PBE0-D3(BJ)//ωB97X-D3(BJ) run on protolytic elimination of HBr from Sc(NH₂)₂Br + NH₃ to form Sc(NH₂)₃ in the gas phase (remark: the same calculation in ωB97M-V missed its lab check on transition metals' reaction enthalpies) finished: reaction enthalpy at 298 K = 128.6 kJ/mol
r2SCAN molecular dynamics run on reconstructed adsorbate-free β-Si₃N₄(0001), recoil ejection of Si from the surface, kick 50° from the outward normal at a random open azimuth to the Si atom, which has 3 Si-N bonds to the surface and lies 0.66 Å below the highest atom, 1.50 nm² cell at 0 K, one trajectory after a recoil of 22.33 eV, the departing fragment being the kicked atoms with any ligands that hung on them, less any that have broken away finished: kinetic energy of the departing fragment along the normal (at 60.52 fs) = 2.83 eV, kinetic energy of the departing fragment along the normal (at 71.24 fs) = 1.84 eV, kinetic energy of the departing fragment along the normal (at 99.06 fs) = 1.55 eV
ωB97M-V//r2SCAN+rVV10 run on amorphous HfOF₂ model, reaction Hf(C2H5)* + 3 F* → Hf vacancy + HfF3(C2H5)(g) at a top Hf atom (originally bonded to 6 F), surface unit cell of 1.39 nm² (remark: not checked against measurements; a state may be metastable; one site of one small amorphous model) finished: desorption energy of the etch product = 3.02 eV
RPBE//rev-vdW-DF2 run on CF₂C(O)CHC(CF)O* → CC(O)CHC(CF₂)O* + F* on Al/Cu-terminated θ-CuAl₂(101) finished: activation barrier from the adsorbed reactant = 0.28 eV
r2SCAN meta-GGA run on amorphous In-Zn oxide (In:Zn = 2:1), O atom (bonded to 3 In and 1 Zn; to 2 In and 2 Zn without the defect; 1.94 Å from the defect) at an O vacancy (charge +2; the missing O was bonded to 3 In and 1 Zn; nearest metals In at 2.0 Å, Zn at 2.4 Å, In at 2.5 Å, In at 2.6 Å and Zn at 3.2 Å) (remark: such values missed their lab check; a learned potential made the glass) finished: quadrupole coupling C_Q of ¹⁷O = 2.87 MHz, field-gradient asymmetry η = 0.23
r2SCAN+rVV10 run on α-cristobalite SiO2(101) with 4.9 single silanols per nm², reaction O-Ge(OMe)3* + Te(SiMe3)2 → O-Ge(OMe)2(Te(SiMe3))* + SiMe3(OMe) (ligand swap with a co-reactant; following O-H* + Ge(OMe)4 → O-Ge(OMe)3* + MeOH; the grafted Ge is bonded to one O of the surface), 1.63 nm² cell finished: Ge-Te distance at the transition state (a bond that the reaction forms) = 2.66 Å, Si-O distance at the transition state (a bond that the reaction forms) = 2.04 Å, Te-Si distance at the transition state (a bond that the reaction breaks) = 2.74 Å, Ge-O distance at the transition state (a bond that the reaction breaks) = 1.96 Å
r2SCAN meta-GGA run on tetragonal NbP (I4₁md), free-standing 1.71 nm diameter [100] nanowire, 48 atoms per unit cell, composition Nb₂₄P₂₄ (remark: magnetic here, unlike the bulk, perhaps spuriously) finished: density of states at the Fermi level = 0.430 states/(eV atom)
PBEsol ΔSCF on r2SCAN+rVV10 geometries run on hydroxylated m-ZrO₂(1̄11) at a bridging OH coverage of 4.5 nm⁻², Cl atom (in Cl4Ta; bonded to Ta) of the adsorbed product of the step O-H* + TaCl5 → O-TaCl4* + HCl, coverage = 0.75/nm2 (remark: its lab check passed, but had no case like this; the product may have lower forms) finished: core-level Cl 2p3/2 binding energy (from the vacuum level of the adsorbate-free surface, calibrated to one measured line) = 203.16 eV
r2SCAN meta-GGA run on amorphous Ga-Zn-O with Ga:Zn = 1:1, Ga atom (bonded to 4 O; 2.02 Å from the defect) at an O vacancy holding one H (charge +1; as H on metal; the missing O was bonded to 2 Ga and 1 Zn; nearest metals Ga at 1.6 Å, Ga at 2.0 Å, Zn at 2.5 Å, Zn at 3.1 Å and Zn at 3.3 Å) (remark: such values missed their lab check; a learned potential made the glass) finished: quadrupole coupling C_Q of ⁷¹Ga = 32.3 MHz, field-gradient asymmetry η = 0.60
r2SCAN meta-GGA run on hexagonal GaN (P6₃mc), Y on Ga's site at the threading mixed (a+c) dislocation, b = (1/3)⟨11-23⟩, u = [0001], gliding on (11̄00), lowest-energy core of those found, linear defect density 1/(10.4 Å) finished: distance from Y to its nearest atom (at the core, charge 0) = 2.28 Å, Löwdin charge of Y (at the core, charge 0) = 1.18 e, distance of its best site from the core's centre (charge 0) = 3.0 Å, excess Voronoi volume of its best site in the clean core (charge 0) = 9.9 %
LDA on rescaled PBEsol geometries run on hexagonal Ti (P6₃/mmc), (112̄9) surface, off-cut from (0001), not reconstructed (remark: not checked against measurements) finished: work function = 3.92 eV [experiment: Ti (hcp, P63/mmc): work function = 4.33 eV]
r2SCAN meta-GGA run on amorphous In-Ga oxide (In:Ga = 1:2), O atom (bonded to 3 Ga; 3.20 Å from the defect) at interstitial H (charge -1; as a hydroxyl; nearest metals Ga at 2.5 Å, Ga at 2.5 Å, Ga at 2.5 Å, Ga at 2.6 Å and In at 2.8 Å) (remark: not checked against measurements; a learned potential made the glass; metals trap two of the electrons, and in HSE06 such forms are almost never as stable as charge +1; includes a lasting rearrangement of the glass; without the cell's charged background, about 0.2 eV higher per unit of positive charge; with the core hole its sign may differ) finished: initial-state O 1s binding-energy shift (relative to its element's mean in the defect-free film) = 1.01 eV, initial-state O 1s binding-energy shift (relative to the same atom without the defect) = 0.58 eV